First-principles data

YMn2B2 in I4/mmm / LDA (remark: doubtful: it includes the strain energy of another functional's geometry) / energy of formation -0.43 eV per atom